DFT-r2SCAN predicts that the (100) surface of ScZn2Ga2 (space group I4/mmm) (t_film = 5.9 Å) has a surface energy of 1.39 J/m2. PBEsol0 gives Ge substituting for As (site 2 of 6) in InAl2As3 (space group P3m1) (1 in 24) a theoretical gap between filled and empty levels of 0.000 eV.